* CrFe5Ir6 (space group Immm): r2SCAN plasma frequency 2.76 eV, rms Fermi velocity 3.07 ×10⁵ m/s, resistivity times mean free path 22.1 ×10⁻¹⁶ Ω m², lowest plasma frequency 2.53 eV, highest plasma frequency 3.13 eV, resistivity times mean free path along best axis 16.5 ×10⁻¹⁶ Ω m²
* HfNb2Ru5B2 (space group Cmmm): r2SCAN plasma frequency 2.42 eV, rms Fermi velocity 3.57 ×10⁵ m/s, resistivity times mean free path 32.8 ×10⁻¹⁶ Ω m², lowest plasma frequency 1.68 eV, highest plasma frequency 3.34 eV, resistivity times mean free path along best axis 19.1 ×10⁻¹⁶ Ω m²
* Rh5Al (space group Cmmm): r2SCAN plasma frequency 4.74 eV, rms Fermi velocity 3.38 ×10⁵ m/s, resistivity times mean free path 8.10 ×10⁻¹⁶ Ω m², lowest plasma frequency 3.31 eV, highest plasma frequency 5.34 eV, resistivity times mean free path along best axis 6.40 ×10⁻¹⁶ Ω m²
* ScZrCu4Al2 (space group P4/mmm): r2SCAN plasma frequency 4.66 eV, rms Fermi velocity 7.49 ×10⁵ m/s, resistivity times mean free path 17.4 ×10⁻¹⁶ Ω m², lowest plasma frequency 4.64 eV, highest plasma frequency 4.66 eV, resistivity times mean free path along best axis 17.4 ×10⁻¹⁶ Ω m²
* SrCrN2 (space group Cmce): r2SCAN plasma frequency 1.10 eV, rms Fermi velocity 2.29 ×10⁵ m/s, resistivity times mean free path 104 ×10⁻¹⁶ Ω m², lowest plasma frequency 0.42 eV, highest plasma frequency 1.81 eV, resistivity times mean free path along best axis 42.3 ×10⁻¹⁶ Ω m²
* Sr2RhZn4Ga3 (space group P-4m2): r2SCAN plasma frequency 4.64 eV, rms Fermi velocity 6.41 ×10⁵ m/s, resistivity times mean free path 15.3 ×10⁻¹⁶ Ω m², lowest plasma frequency 2.33 eV, highest plasma frequency 5.44 eV, resistivity times mean free path along best axis 11.4 ×10⁻¹⁶ Ω m²
* BiSc5Se4 (space group Immm): r2SCAN plasma frequency 4.21 eV, rms Fermi velocity 5.04 ×10⁵ m/s, resistivity times mean free path 14.9 ×10⁻¹⁶ Ω m², lowest plasma frequency 3.30 eV, highest plasma frequency 4.91 eV, resistivity times mean free path along best axis 11.7 ×10⁻¹⁶ Ω m²
* RuTaO4 (space group I4_1md): r2SCAN plasma frequency 0.75 eV, rms Fermi velocity 1.72 ×10⁵ m/s, resistivity times mean free path 164 ×10⁻¹⁶ Ω m², lowest plasma frequency 0.38 eV, highest plasma frequency 0.89 eV, resistivity times mean free path along best axis 124 ×10⁻¹⁶ Ω m²
* FeRhIr (space group P3m1): r2SCAN plasma frequency 5.56 eV, rms Fermi velocity 3.62 ×10⁵ m/s, resistivity times mean free path 6.91 ×10⁻¹⁶ Ω m², lowest plasma frequency 2.95 eV, highest plasma frequency 6.48 eV, resistivity times mean free path along best axis 5.34 ×10⁻¹⁶ Ω m²
* MgTi5N6 (space group C2/m): r2SCAN plasma frequency 4.91 eV, rms Fermi velocity 5.10 ×10⁵ m/s, resistivity times mean free path 11.2 ×10⁻¹⁶ Ω m², lowest plasma frequency 3.92 eV, highest plasma frequency 5.73 eV, resistivity times mean free path along best axis 8.47 ×10⁻¹⁶ Ω m²
* CaLaAu (space group P-62m): r2SCAN plasma frequency 2.47 eV, rms Fermi velocity 2.57 ×10⁵ m/s, resistivity times mean free path 23.1 ×10⁻¹⁶ Ω m², lowest plasma frequency 2.23 eV, highest plasma frequency 2.89 eV, resistivity times mean free path along best axis 17.4 ×10⁻¹⁶ Ω m²
* Er2MnC4 (space group P-1): r2SCAN plasma frequency 2.13 eV, rms Fermi velocity 2.93 ×10⁵ m/s, resistivity times mean free path 33.8 ×10⁻¹⁶ Ω m², lowest plasma frequency 1.78 eV, highest plasma frequency 2.53 eV, resistivity times mean free path along best axis 25.9 ×10⁻¹⁶ Ω m²